compound  symmetry  theory  formation energy from the elements [eV atom⁻¹]
PbBrF  P4/nmm  vdW-DF2  -1.87